Simulation summary

formula  space group  system  functional  remark  result
Al5P2As3  #5  (100) facet, 8.8 Å thick film  DFT-r2SCAN  -  surface energy 1.7 J/m2
LiIrSn4  Fmmm  Au substituting for Li, 1 in 4  r²SCAN+SOC  -  density of states within about 0.4 eV of the Fermi level 0.232 states/eV per atom
Zr6GeSb2  #189  (10-10) facet, 6.5 Å thick film  DFT-HSE06  -  density of states within about 0.2 eV of the Fermi level 0.547 states/eV per atom
Ni2Se3  R-3c  (0001) surface, 5.2 Å film  PBEsol+SOC  -  work function 5.4 eV
CoPt6Ni5  #65  (010) facet, 17.1 Å thick film  DFT-r2SCAN  -  work function 5.2 eV
TiAuZn2  #225  neutral zinc vacancy, 32-atom cell, chemical potentials of the pure elements  DFT-PBEsol  -  formation energy 0.6 eV
YCoAl5  #123  neutral yttrium vacancy, 28-atom host supercell  DFT-r2SCAN  -  density of states within about 0.4 eV of the Fermi level 0.345 states/eV per atom
wolfram  -  zirconium at a substitutional site, 1 out of 32  DFT-PBEsol  doubtful  substitution energy -0.1 eV
Mg3S2Te  #8  -  DFT-r2SCAN  -  formation energy -1.4 eV/atom
Sn2ZnO3  #31  2D form, thickness of 2 layers  HSE06+D3(BJ)  -  theoretical band gap 2.5 eV
LaBiO2Se  P21/m  (010) surface, 4.1 Å film  DFT-r2SCAN  -  surface energy 0.5 J/m2
Sn5Ge5Si2  #156  carbon substitutional on germanium (site 1 of 5), 1 out of 15  CAM-B3LYP  doubtful  theoretical widest gap near the Fermi level 1.007 eV; theoretical gap between filled and empty levels 1.007 eV